Compound	Case	Theory	Remark	Result
a-InGaZnO4 (cooling rate 3 K/ps)	Ga atom (bonded to 4 O at 1.80 to 1.89 Å), defect-free, quenched sample 5	r2SCAN with semicore states	such values missed their lab check; a learned potential made the glass	quadrupole coupling C_Q of ⁷¹Ga 17.5 MHz
amorphous In-Ga oxide (In:Ga = 1:5)	Ga atom (neighbours O at 1.86, 1.87, 1.89, 2.07 and 2.21 Å; nearest metal Ga at 2.72 Å; 3.47 Å from the defect) at interstitial H (charge +1; as a hydroxyl; nearest metals Ga at 2.3 Å, Ga at 2.6 Å, Ga at 2.6 Å, Ga at 2.7 Å and Ga at 2.9 Å)	LAK on r2SCAN geometries	such values missed their lab check; a learned potential made the glass	quadrupole coupling C_Q of ⁷¹Ga 25.1 MHz; field-gradient asymmetry η 0.74
amorphous oxide with a metal composition of In:Ga:Zn = 10:1:1	Ga atom (bonded to 4 O; 3.49 Å from the defect) at an O vacancy holding two H (charge +2; as one H on metal and a hydroxyl; the missing O was bonded to 2 In, 1 Ga and 1 Zn; nearest metals In at 2.1 Å, Zn at 2.2 Å, In at 2.2 Å, Ga at 2.4 Å and Ga at 3.7 Å)	r2SCAN	such values missed their lab check; a learned potential made the glass	quadrupole coupling C_Q of ⁷¹Ga -13.4 MHz; field-gradient asymmetry η 0.86
amorphous oxide with a metal composition of In:Ga:Zn = 1:1:2	Ga atom (bonded to 4 O at 1.81 to 1.85 Å), defect-free, quenched sample 4	LAK on r2SCAN geometries	such values missed their lab check; a learned potential made the glass	quadrupole coupling C_Q of ⁷¹Ga -13.8 MHz
amorphous form of Ga2O3	Ga atom (bonded to 5 O at 1.81 to 2.25 Å), defect-free, quenched sample 1	HSE06 on r2SCAN geometries	such values missed their lab check; a learned potential made the glass	quadrupole coupling C_Q of ⁷¹Ga 22.2 MHz
amorphous oxide with a metal composition of In:Ga:Zn = 3:2:1	Ga atom (bonded to 4 O; 2.96 Å from the defect) at interstitial H (charge -1; as H on metal; nearest metals In at 1.9 Å, In at 2.0 Å, Ga at 2.8 Å, Ga at 3.0 Å and In at 3.5 Å)	r2SCAN	such values missed their lab check; a learned potential made the glass; the structure isn't a minimum in HSE06; usually not the lowest form at this charge	quadrupole coupling C_Q of ⁷¹Ga -24.6 MHz; field-gradient asymmetry η 0.61
Ga-Zn-O in the amorphous phase (Ga:Zn at. ratio 1:2)	Ga atom (bonded to 4 O at 1.83 to 1.88 Å) (the 3rd highest in coupling of 3 such), defect-free, quenched sample 2	LAK on r2SCAN geometries	such values missed their lab check; a learned potential made the glass	quadrupole coupling C_Q of ⁷¹Ga -10.6 MHz
amorphous oxide with a metal composition of In:Ga:Zn = 1:3:2	Ga atom (neighbours O at 1.82, 1.83 and 1.83 Å; H at 1.69 Å; nearest metal Zn at 2.98 Å; 1.69 Å from the defect) at an O vacancy holding two H (charge +2; as one H on metal and a hydroxyl; the missing O was bonded to 2 In, 1 Ga and 1 Zn; nearest metals Ga at 1.7 Å, In at 2.2 Å, Zn at 2.6 Å, In at 2.7 Å and Ga at 3.7 Å)	r2SCAN	such values missed their lab check; a learned potential made the glass	quadrupole coupling C_Q of ⁷¹Ga 16.3 MHz; field-gradient asymmetry η 0.35
amorphous oxide with a metal composition of In:Ga:Zn = 3:1:1	Ga atom (bonded to 4 O; 3.73 Å from the defect) at interstitial H (charge +1; as a hydroxyl; nearest metals In at 2.4 Å, In at 2.8 Å, Zn at 2.8 Å, In at 2.8 Å and In at 2.9 Å)	r2SCAN	such values missed their lab check; a learned potential made the glass	quadrupole coupling C_Q of ⁷¹Ga 19.9 MHz; field-gradient asymmetry η 0.50
amorphous oxide with a metal composition of In:Ga:Zn = 5:1:3	Ga atom (bonded to 5 O; 3.26 Å from the defect) at interstitial H (charge +1; as a hydroxyl; nearest metals In at 2.5 Å, In at 2.7 Å, Zn at 2.8 Å, In at 2.9 Å and In at 3.0 Å)	HSE06 on r2SCAN geometries	such values missed their lab check; a learned potential made the glass	quadrupole coupling C_Q of ⁷¹Ga -26.6 MHz
amorphous oxide with a metal composition of In:Ga:Zn = 1:4:1	Ga atom (bonded to 4 O; 3.40 Å from the defect) at an O vacancy (charge 0; the missing O was bonded to 1 In and 2 Ga; nearest metals In at 1.1 Å, Ga at 1.5 Å, Ga at 3.2 Å, Ga at 3.3 Å and Ga at 3.4 Å)	LAK on r2SCAN geometries	such values missed their lab check; a learned potential made the glass; includes a lasting rearrangement of the glass	quadrupole coupling C_Q of ⁷¹Ga 16.6 MHz
amorphous oxide with a metal composition of In:Ga:Zn = 2:1:2	Ga atom (bonded to 4 O at 1.82 to 1.87 Å), defect-free, quenched sample 1	r2SCAN with semicore states	such values missed their lab check; a learned potential made the glass	quadrupole coupling C_Q of ⁷¹Ga 11.9 MHz
amorphous Ga-Zn oxide (Ga:Zn = 5:1)	Ga atom (bonded to 4 O; 3.83 Å from the defect) at an O vacancy holding one H (charge -1; as H on metal; the missing O was bonded to 2 Ga and 1 Zn; nearest metals Ga at 1.2 Å, Ga at 1.8 Å, Zn at 2.5 Å, Ga at 3.3 Å and Ga at 3.3 Å)	r2SCAN	such values missed their lab check; a learned potential made the glass; metals trap two of the electrons, and in HSE06 such forms are almost never as stable as charge +1	quadrupole coupling C_Q of ⁷¹Ga 16.5 MHz; field-gradient asymmetry η 0.69
amorphous oxide with a metal composition of In:Ga:Zn = 2:1:1	Ga atom (bonded to 4 O; 2.73 Å from the defect) at an O vacancy holding one H (charge +1; as H on metal; the missing O was bonded to 1 In and 2 Ga; nearest metals Ga at 1.8 Å, In at 2.0 Å, Ga at 2.7 Å, Zn at 3.2 Å and In at 3.3 Å)	LAK on r2SCAN geometries	such values missed their lab check; a learned potential made the glass	quadrupole coupling C_Q of ⁷¹Ga -21.9 MHz
amorphous In-Ga oxide (In:Ga = 1:2)	Ga atom (bonded to 4 O at 1.82 to 1.90 Å) (the higher in coupling of 2 such), defect-free, quenched sample 2	HSE06 on r2SCAN geometries	such values missed their lab check; a learned potential made the glass	quadrupole coupling C_Q of ⁷¹Ga -13.3 MHz
amorphous oxide with a metal composition of In:Ga:Zn = 2:3:1	Ga atom (bonded to 4 O; 3.42 Å from the defect) at an O vacancy holding one H (charge +1; as H on metal; the missing O was bonded to 1 In and 2 Ga; nearest metals Ga at 1.8 Å, In at 2.2 Å, Ga at 2.9 Å, Ga at 3.4 Å and Ga at 3.6 Å)	LAK on r2SCAN geometries	such values missed their lab check; a learned potential made the glass; includes a lasting rearrangement of the glass	quadrupole coupling C_Q of ⁷¹Ga 11.9 MHz
amorphous In-Ga-Zn oxide (In:Ga:Zn = 4:1:1)	Ga atom (bonded to 5 O at 1.88 to 2.03 Å), defect-free, quenched sample 4	r2SCAN	such values missed their lab check; a learned potential made the glass; the sign means little, as η is near 1	quadrupole coupling C_Q of ⁷¹Ga -18.5 MHz; field-gradient asymmetry η 0.91
amorphous oxide with a metal composition of In:Ga:Zn = 5:1:6	Ga atom (bonded to 4 O at 1.82 to 1.89 Å), defect-free, quenched sample 4	LAK on r2SCAN geometries	such values missed their lab check; a learned potential made the glass	quadrupole coupling C_Q of ⁷¹Ga 9.1 MHz
amorphous In-Ga-Zn oxide (In:Ga:Zn = 2:2:1)	Ga atom (bonded to 4 O at 1.82 to 1.87 Å), defect-free, quenched sample 7	r2SCAN with semicore states	such values missed their lab check; a learned potential made the glass; the sign means little, as η is near 1	quadrupole coupling C_Q of ⁷¹Ga 10.9 MHz
amorphous oxide with a metal composition of In:Ga:Zn = 1:3:6	Ga atom (bonded to 4 O; 2.81 Å from the defect) at an O vacancy (charge +2; the missing O was bonded to 1 In, 2 Ga and 1 Zn; nearest metals Zn at 2.3 Å, In at 2.6 Å, Ga at 2.8 Å, Ga at 2.9 Å and Ga at 3.1 Å)	r2SCAN	such values missed their lab check; a learned potential made the glass	quadrupole coupling C_Q of ⁷¹Ga 24.6 MHz; field-gradient asymmetry η 0.58